First-principles data

AlMg₂CuTe₄ (I-4, #82) by HSE06 => computed least direct gap 2.57 eV, computed band gap with spin-orbit coupling 2.34 eV
Mg₅Ag₄Ca₅F₂₄ (P2₁/c, #14) by r2SCAN => computed least direct gap 2.89 eV
NbGaZn₂Li₄S₈ (111) surface (P-42m, #111) by r2SCAN => surface energy 0.3 J/m²
Bi₉Pb₈Te₉ (141) surface (Imm2, #44) by r2SCAN+rVV10 (remark: perhaps lowered by a distortion) => surface energy 0.4 J/m²
Ti₃Rh₄Te₄ (I-42m, #121) by r2SCAN+rVV10 => density 7.87 g/cm³, energy above competing phases -70 meV/atom, cohesive energy 5.19 eV/atom
Nb6V2O7 (Fm-3m) by r2SCAN => density 7.55 g/cm³, energy above competing phases 389 meV/atom, cohesive energy 6.20 eV/atom, states at Fermi level 0.53 per eV per atom
BeZn₃O₄ (100) surface (Pmn2₁, #31) by r2SCAN => surface energy 1.2 J/m²
Al₂ZnTe₄ (I-4, #82) by the study of doping limits (r2SCAN+rVV10, against HSE06's band edges) => p-type doping limit above the valence-band top 0.49 eV, n-type doping limit below the conduction-band bottom 0.58 eV, lower doping limit 0.49 eV
W₆Ti₄O₂₅ (I-4, #82) by r2SCAN+U => bulk modulus 169 GPa
Al₃AgAs₂S₂ (P-4m2, #115) by r2SCAN => volume 22 Å³ per atom
Ni₂SrP₄ (312) surface (I4/mmm, #139), no spin by r2SCAN => work function 3.7 eV
Cu₂Cs₃Br₅ (Pnma, #62) by r2SCAN+rVV10 => shear modulus 7 GPa, Young's modulus 19 GPa
Li₂WO₄·H₂O (Pna2₁, #33) by r2SCAN => net magnetic moment 0.0 μB per atom
Cs2Cu2SnSe4 (Ibam) by r2SCAN+rVV10 => net magnetic moment 0.0 μB per atom
GaCu₂Sc (P4/mmm, #123) by r2SCAN => bulk modulus 103 GPa
CaThAsO₈P (I-4m2, #119) by r2SCAN => formation energy -2.9 eV per atom